compound; space group; functional; remark; enthalpy of mixing ΔH_mix from the R-3m end members Pb₄CdSe₃Te₂ and Pb₄CdS₃Te₂ [meV per atom]
Cd1 Pb4 S1 Se2 Te2; Cm, #8; r2SCAN+rVV10; doubtful: it includes the strain energy of another functional's geometry; 1.681